With ωB97M-V//ωB97X-D3(BJ), we obtain for the gas-phase dissociation tmeda⁺ → (CH3)2NCH2CH2N(CH2)CH3⁺ + H (parent molecule: tetramethylethylenediamine) (remark: not checked against measurements) a fragmentation energy at 0 K of 1.79 eV.
Calculations on O-atom loss on electron ionization of gaseous IrOCl4 (products: IrCl4⁺ + O + 2 e⁻) with CCSD(T)//ωB97X-D3(BJ) (remark: not checked against measurements; some of this molecule's thresholds have a large triples correction) yield a reaction threshold energy from thermochemistry at 0 K of 12.49 eV.
Calculations on an isolated pair of neutral As and I atoms (lowest electronic state found, classical scattering by the repulsive part of the potential, by centre-of-mass energy) with scalar-relativistic PBE0 (remark: not checked against measurements) yield a momentum-transfer cross section at 100 eV of 5.04 Å², a momentum-transfer cross section at 300 eV of 3.12 Å², a momentum-transfer cross section at 1000 eV of 1.73 Å² and a momentum-transfer cross section at 3000 eV of 0.903 Å².
With HSE, we obtain for interstitial C in diamond cubic Si (Fd-3m) a nearest-neighbour C–Si distance, charge state +1 of 1.77 angstrom, a nearest-neighbour C–Si distance, charge state 0 of 1.74 angstrom and a nearest-neighbour C–Si distance, charge state -1 of 1.77 angstrom.
Calculations on vacancy-compensated Ga-doped Pca2₁ ZrO2, Ga on 6.25% of cation sites and vacancies on 1.56% of O sites ((001) thin film under -2% epitaxial strain, equal biaxial, one Zr30Ga2O63 SQS supercell, single-domain, Cartesian 1 along the longest lattice vector of the polar cell, 3 along +P with fluorite as the zero of polarization) with GGA-PBEsol (remark: not checked against measurements; functionals disagree widely) yield a clamped-film piezoelectric coefficient d33,f along the film normal of -0.90 pm/V.
With binary-encounter-Bethe (BEB) theory on Hartree-Fock orbitals with an ωB97M-V threshold, we obtain for gaseous Co(CO)2(NO)(NH3) (name: amminedicarbonyl(nitrosyl)cobalt) (remark: not checked against measurements; its ionization threshold is unsure; Hartree-Fock's electronic state may differ from DFT's; spin-contaminated) a Maxwellian-averaged ionization rate coefficient at an electron temperature of 2 eV of 4.2e-16 m³/s, a Maxwellian-averaged ionization rate coefficient at an electron temperature of 3 eV of 2.4e-15 m³/s, a Maxwellian-averaged ionization rate coefficient at an electron temperature of 5 eV of 1.3e-14 m³/s and a Maxwellian-averaged ionization rate coefficient at an electron temperature of 10 eV of 7.1e-14 m³/s.
With rev-vdW-DF2, we obtain for solid Mo(C6H6)2 (molecular crystal, space group Pa-3, 4 formula units per primitive cell, hypothetical packing copied from the Cr analogue) (remark: this method missed its lab check on differences between like compounds; melting and decomposition are ignored; this method overstates metal-organics' vapor pressures, on average over tenfold; the crystal wasn't fully relaxed; this functional's sublimation energies depend on the pseudopotentials) a log10 vapour pressure (Pa) at 25 °C of -2.2, a log10 vapour pressure (Pa) at 75 °C of 0.1, a log10 vapour pressure (Pa) at 125 °C of 1.9, a log10 vapour pressure (Pa) at 175 °C of 3.2 and a sublimation temperature at 1 Torr vapor pressure of 407 K.
With rev-vdW-DF2//r2SCAN+rVV10, we obtain for trimethoxy(propyl)silane adsorbed on NH2/NH-terminated amorphous Si3N4 (4.3 NH2/nm², 4.3 NH/nm²) (1.16 nm² surface unit cell) (remark: not checked against measurements; one patch of a glass that a learned potential made; the slab has a lower form) an E_ads of the molecule (negative = bound) of -0.81 eV.
Calculations on the aqueous cleavage of the Si-O bond of SiF3-OSO2OH (a cluster model of SiO2 in sulfuric acid) by acid hydrolysis with H3O⁺ (with 3 extra explicit water molecules and 1 M etchant, via an associative route) with ωB97M-V/C-PCM//B3LYP-D4 (remark: this method missed its lab check; the change with temperature is unreliable; a lower path may exist; probably too high, as the hydronium must stay beside the bond) yield a decadic logarithm of the Eyring–Polanyi rate per bond in s⁻¹ at 80 °C with etchant at 1 mol dm⁻³ of 3.5 and a decadic logarithm of the Eyring–Polanyi rate per bond in s⁻¹ at 160 °C with etchant at 1 mol dm⁻³ of 3.1.
Calculations on the gas-phase dissociative ionization e⁻ + GaBr2I → GaBrI + Br⁺ + 2 e⁻ with r2SCAN-D4//ωB97X-D3(BJ) (remark: not checked against measurements) yield a reaction threshold energy from thermochemistry at 0 K of 15.24 eV.
With ωB97M-V//PBE0-D3(BJ), we obtain for the gas-phase reaction Si(NMe2)3(NEt2) → Si(NMe2)3 + NEt2 (remark: not checked against measurements) an enthalpy of bond dissociation at 298 K of 418.6 kJ/mol, a free energy change ΔG for the reaction at 298 K, 1 bar of 351 kJ/mol, a free energy change ΔG for the reaction at 500 K, 1 bar of 305 kJ/mol and a free energy change ΔG for the reaction at 700 K, 1 bar of 260 kJ/mol.
Calculations on Ta_i in cubic boron arsenide (defects of charge +1 at 1×10²⁰ cm⁻³, 300 K, single-mode relaxation time approximation, no scattering by free electrons or holes) with HSE06 (partly with r2SCAN force constants) + T-matrix and Boltzmann transport (remark: the same calculation in r2SCAN missed its lab check on dopants that give free carriers; from a small supercell, whose images affect the defect strongly) yield a vibrational frequency below which modes carry 50% of the phonon heat flux of 1.1 THz and a cutoff phonon mean free path for 50% accumulation of κ_lat of 1300 nm.
With B2GP-PLYP-D3(BJ)//ωB97X-D3(BJ), we obtain for the gas-phase dissociative electron attachment e⁻ + Ni(NH2)2 → Ni(NH2)⁻ + NH2 (remark: not checked against measurements; a ground state's spin is unsure) a reaction threshold energy from thermochemistry at 0 K of 2.75 eV.
Calculations on Si_Hf-Si_Hf in monoclinic hafnium oxide (P2_1/c, no. 14) (charge -2, C1 symmetry, atom: the defect's Si with the shorter distance to its nearest O, with 4 O as neighbours) with r²SCAN yield an on-site IFC along the stiffest principal axis (rest of the lattice fixed) of 43.1 eV/Å², a self-force constant along the middle principal axis with the rest of the lattice frozen of 36.8 eV/Å² and a lowest eigenvalue of the single-atom Hessian (all other atoms frozen) of 24.9 eV/Å².
Calculations on the (110) facet of Mo3Si (trimolybdenum silicide) (Pm-3n, no. 223) (outer planes as cut: Si2/Mo2/Mo2/Mo2 at depths of 0.0/0.9/1.7/2.6 Å) with r2SCAN+rVV10//rev-vdW-DF2 (remark: not checked against measurements) yield a surface energy per unit area (at mid-range chemical potentials) of 2.5 J m-2.
With r2SCAN on r2SCAN+rVV10 geometries, we obtain for reacted HexSH (split into C6H13S (on Zr) and H (on O)) on ZrO2(-111) (monoclinic, hydroxylated, bridging OH at 4.5 nm⁻²) (coverage 0.75 × 10¹⁴ cm⁻²) (remark: other products may be lower) an E_vac(with adsorbate) − E_vac(without adsorbate) of 0.00 eV.